{"compound": "amorphous Te₅₂S₄₀Si₈", "method": "r²SCAN+rVV10", "remark": "a learned potential made the glass", "mass per unit volume [g/cm³]": 4.300, "Young's modulus of elasticity [GPa]": 17.8, "mean coordination number ⟨r⟩": 2.28, "bond length averaged over all bonds [Å]": 2.483, "energy of formation [eV/atom]": -0.0483}
{"compound": "amorphous ZnO-GeO₂-WO₃ (26 mol% GeO₂ and 14 mol% WO₃, balance ZnO)", "method": "r²SCAN+rVV10", "remark": "a learned potential made the glass", "mass per unit volume [g/cm³]": 5.464, "Young's modulus of elasticity [GPa]": 71.0, "cation coordination number (mean)": 4.42, "bond length averaged over all bonds [Å]": 1.907, "energy of formation [eV/atom]": -1.79}
{"compound": "amorphous Si₀.₈₉Y₀.₀₆Al₀.₀₅O₁.₁₈N₀.₅₁", "method": "r²SCAN+rVV10", "remark": "a learned potential made the glass", "mass per unit volume [g/cm³]": 2.736, "Young's modulus of elasticity [GPa]": 112, "cation coordination number (mean)": 4.10, "bond length averaged over all bonds [Å]": 1.732, "energy of formation [eV/atom]": -2.35}
{"compound": "amorphous Al₂O₃-doped SiO₂ (24.2 mol% Al₂O₃)", "method": "r²SCAN+rVV10", "remark": "a learned potential made the glass", "mass per unit volume [g/cm³]": 2.390, "Young's modulus of elasticity [GPa]": 77.9, "cation coordination number (mean)": 4.06, "bond length averaged over all bonds [Å]": 1.681, "energy of formation [eV/atom]": -3.00}
{"compound": "amorphous Ge₀.₃Te₀.₅S₀.₂", "method": "r²SCAN+rVV10", "remark": "a learned potential made the glass", "mass per unit volume [g/cm³]": 4.773, "Young's modulus of elasticity [GPa]": 19.7, "mean coordination number ⟨r⟩": 2.62, "bond length averaged over all bonds [Å]": 2.538, "energy of formation [eV/atom]": -0.0377}
{"compound": "amorphous Ta₂O₅-TiO₂ (43.9 mol% Ta₂O₅, balance TiO₂)", "method": "r²SCAN+rVV10", "remark": "a learned potential made the glass", "mass per unit volume [g/cm³]": 6.456, "Young's modulus of elasticity [GPa]": 102, "cation coordination number (mean)": 5.63, "bond length averaged over all bonds [Å]": 1.952, "energy of formation [eV/atom]": -3.11}
{"compound": "amorphous ZrO₂-Bi₂O₃-PbO-TiO₂ (17.1 mol% PbO, 14.3 mol% Bi₂O₃ and 11.4 mol% TiO₂, balance ZrO₂)", "method": "r²SCAN+rVV10", "remark": "a learned potential made the glass", "mass per unit volume [g/cm³]": 6.675, "Young's modulus of elasticity [GPa]": 80.1, "cation coordination number (mean)": 5.75, "bond length averaged over all bonds [Å]": 2.190, "energy of formation [eV/atom]": -2.80}
{"compound": "amorphous La50Hf45Pb5 oxide", "method": "r²SCAN+rVV10", "remark": "a learned potential made the glass", "mass per unit volume [g/cm³]": 7.621, "Young's modulus of elasticity [GPa]": 93.9, "cation coordination number (mean)": 6.40, "bond length averaged over all bonds [Å]": 2.319, "energy of formation [eV/atom]": -3.65}
{"compound": "amorphous Co₄₈Fe₂₄B₁₈Ta₁₀", "method": "r2SCAN", "remark": "a learned potential made the glass", "mass per unit volume [g/cm³]": 9.501, "bond length averaged over all bonds [Å]": 2.486, "energy of formation [eV/atom]": -0.0123}
{"compound": "amorphous As₅₀Te₃₃Sn₁₀Sb₇", "method": "r²SCAN+rVV10", "remark": "a learned potential made the glass", "mass per unit volume [g/cm³]": 5.560, "Young's modulus of elasticity [GPa]": 27.1, "mean coordination number ⟨r⟩": 2.84, "bond length averaged over all bonds [Å]": 2.693, "energy of formation [eV/atom]": 0.0582}
{"compound": "amorphous S₄₀Ge₃₄As₁₉Ga₇", "method": "a learned potential", "density (d) [g/cm³]": 3.854, "number density n [atoms/nm³]": 40.98, "average coordination": 3.045}
{"compound": "amorphous Zr₅₃Si₃₃Nb₁₄", "method": "r2SCAN", "remark": "a learned potential made the glass", "mass per unit volume [g/cm³]": 6.061, "mean coordination number ⟨r⟩": 11.9, "bond length averaged over all bonds [Å]": 3.022, "energy of formation [eV/atom]": -0.492}
{"compound": "amorphous Te₅₅Se₂₈Si₁₇", "method": "r²SCAN+rVV10", "remark": "a learned potential made the glass", "mass per unit volume [g/cm³]": 4.703, "Young's modulus of elasticity [GPa]": 16.9, "mean coordination number ⟨r⟩": 2.41, "bond length averaged over all bonds [Å]": 2.544, "energy of formation [eV/atom]": -0.0860}
{"compound": "amorphous Se₅₀In₂₀S₁₆Ge₁₄", "method": "r²SCAN+rVV10", "remark": "a learned potential made the glass", "mass per unit volume [g/cm³]": 4.551, "Young's modulus of elasticity [GPa]": 24.5, "mean coordination number ⟨r⟩": 3.07, "bond length averaged over all bonds [Å]": 2.523, "energy of formation [eV/atom]": -0.373}
{"compound": "amorphous Te₄₅Ge₂₈As₂₂Sb₅", "method": "r²SCAN+rVV10", "remark": "a learned potential made the glass", "mass per unit volume [g/cm³]": 5.364, "Young's modulus of elasticity [GPa]": 25.9, "mean coordination number ⟨r⟩": 2.88, "bond length averaged over all bonds [Å]": 2.636, "energy of formation [eV/atom]": 0.0635}
{"compound": "amorphous SiO₂-B₂O₃-Y₂O₃-ZrO₂ (12.3 mol% ZrO₂, 11.7 mol% B₂O₃ and 11 mol% Y₂O₃, balance SiO₂)", "method": "r²SCAN+rVV10", "remark": "a learned potential made the glass", "mass per unit volume [g/cm³]": 3.154, "Young's modulus of elasticity [GPa]": 71.1, "cation coordination number (mean)": 4.47, "bond length averaged over all bonds [Å]": 1.835, "energy of formation [eV/atom]": -3.11}
{"compound": "amorphous Si₀.₇₆Y₀.₂₄O₁.₆₆N₀.₁₄", "method": "r²SCAN+rVV10", "remark": "a learned potential made the glass", "mass per unit volume [g/cm³]": 3.117, "Young's modulus of elasticity [GPa]": 78.4, "cation coordination number (mean)": 4.53, "bond length averaged over all bonds [Å]": 1.866, "energy of formation [eV/atom]": -2.97}
{"compound": "amorphous Fe₇₆B₁₉Si₅", "method": "r2SCAN", "remark": "a learned potential made the glass", "mass per unit volume [g/cm³]": 7.166, "mean coordination number ⟨r⟩": 12.1, "bond length averaged over all bonds [Å]": 2.476, "energy of formation [eV/atom]": -0.00481}
{"compound": "amorphous Ga₂O₃-SiO₂-WO₃-SnO₂ (24.2 mol% WO₃, 21.2 mol% Ga₂O₃ and 18.2 mol% SnO₂, balance SiO₂)", "method": "r²SCAN+rVV10", "remark": "a learned potential made the glass", "mass per unit volume [g/cm³]": 4.564, "Young's modulus of elasticity [GPa]": 58.9, "cation coordination number (mean)": 4.55, "bond length averaged over all bonds [Å]": 1.829, "energy of formation [eV/atom]": -2.25}
{"compound": "amorphous ZnO-GeO₂-WO₃-In₂O₃ (31.6 mol% GeO₂, 21.1 mol% WO₃ and 5.3 mol% In₂O₃, balance ZnO)", "method": "r²SCAN+rVV10", "remark": "a learned potential made the glass", "mass per unit volume [g/cm³]": 5.543, "Young's modulus of elasticity [GPa]": 64.8, "cation coordination number (mean)": 4.61, "bond length averaged over all bonds [Å]": 1.914, "energy of formation [eV/atom]": -1.85}
{"compound": "amorphous In46Zn26Sn23W5 oxide", "method": "r²SCAN+rVV10", "remark": "a learned potential made the glass", "mass per unit volume [g/cm³]": 6.591, "Young's modulus of elasticity [GPa]": 101, "cation coordination number (mean)": 5.33, "bond length averaged over all bonds [Å]": 2.085, "energy of formation [eV/atom]": -1.77}
{"compound": "amorphous ZrO₂-Bi₂O₃-TiO₂ (23.5 mol% TiO₂ and 17.6 mol% Bi₂O₃, balance ZrO₂)", "method": "r²SCAN+rVV10", "remark": "a learned potential made the glass", "mass per unit volume [g/cm³]": 6.169, "Young's modulus of elasticity [GPa]": 92.1, "cation coordination number (mean)": 5.87, "bond length averaged over all bonds [Å]": 2.134, "energy of formation [eV/atom]": -2.96}
{"compound": "amorphous ZnO-Al₂O₃-Ga₂O₃ (23.7 mol% Al₂O₃ and 7.9 mol% Ga₂O₃, balance ZnO)", "method": "r²SCAN+rVV10", "remark": "a learned potential made the glass", "mass per unit volume [g/cm³]": 4.532, "Young's modulus of elasticity [GPa]": 113, "cation coordination number (mean)": 4.28, "bond length averaged over all bonds [Å]": 1.899, "energy of formation [eV/atom]": -2.27}
{"compound": "amorphous Ta₂O₅-Bi₂O₃-Nb₂O₅ (30 mol% Bi₂O₃ and 18 mol% Nb₂O₅, balance Ta₂O₅)", "method": "r²SCAN+rVV10", "remark": "a learned potential made the glass", "mass per unit volume [g/cm³]": 7.238, "Young's modulus of elasticity [GPa]": 69.5, "cation coordination number (mean)": 5.62, "bond length averaged over all bonds [Å]": 2.071, "energy of formation [eV/atom]": -2.61}
{"compound": "amorphous Si59La35B6 oxide", "method": "r²SCAN+rVV10", "remark": "a learned potential made the glass", "mass per unit volume [g/cm³]": 3.984, "Young's modulus of elasticity [GPa]": 66.7, "cation coordination number (mean)": 5.03, "bond length averaged over all bonds [Å]": 2.060, "energy of formation [eV/atom]": -3.25}
{"compound": "amorphous Te₅₉Sb₄₁", "method": "r²SCAN+rVV10", "remark": "a learned potential made the glass", "mass per unit volume [g/cm³]": 5.854, "Young's modulus of elasticity [GPa]": 20.2, "mean coordination number ⟨r⟩": 2.60, "bond length averaged over all bonds [Å]": 2.888, "energy of formation [eV/atom]": 0.00858}
{"compound": "amorphous Zn32Sn26In23W19 oxide", "method": "r²SCAN+rVV10", "remark": "a learned potential made the glass", "mass per unit volume [g/cm³]": 6.472, "Young's modulus of elasticity [GPa]": 83.7, "cation coordination number (mean)": 5.21, "bond length averaged over all bonds [Å]": 2.025, "energy of formation [eV/atom]": -1.85}
{"compound": "amorphous Zr₀.₈Hf₀.₁Si₀.₁", "method": "r2SCAN", "remark": "a learned potential made the glass", "mass per unit volume [g/cm³]": 7.007, "mean coordination number ⟨r⟩": 12.1, "bond length averaged over all bonds [Å]": 3.152, "energy of formation [eV/atom]": -0.0765}
{"compound": "amorphous PbO-Bi₂O₃-TiO₂ (28.6 mol% TiO₂ and 14.3 mol% Bi₂O₃, balance PbO)", "method": "r²SCAN+rVV10", "remark": "a learned potential made the glass", "mass per unit volume [g/cm³]": 7.633, "Young's modulus of elasticity [GPa]": 42.5, "cation coordination number (mean)": 4.83, "bond length averaged over all bonds [Å]": 2.240, "energy of formation [eV/atom]": -1.91}
{"compound": "amorphous S₄₈Ge₃₀Se₂₂", "method": "r²SCAN+rVV10", "remark": "a learned potential made the glass", "mass per unit volume [g/cm³]": 3.119, "Young's modulus of elasticity [GPa]": 15.6, "mean coordination number ⟨r⟩": 2.60, "bond length averaged over all bonds [Å]": 2.271, "energy of formation [eV/atom]": -0.232}
{"compound": "amorphous Cu₅₀B₂₁Mo₁₈Ti₁₁", "method": "r2SCAN", "remark": "a learned potential made the glass", "mass per unit volume [g/cm³]": 7.926, "bond length averaged over all bonds [Å]": 2.543, "energy of formation [eV/atom]": 0.0213}
{"compound": "amorphous Te₄₉Ge₃₃S₁₈", "method": "r²SCAN+rVV10", "remark": "a learned potential made the glass", "mass per unit volume [g/cm³]": 4.776, "Young's modulus of elasticity [GPa]": 21.0, "mean coordination number ⟨r⟩": 2.70, "bond length averaged over all bonds [Å]": 2.549, "energy of formation [eV/atom]": -0.0266}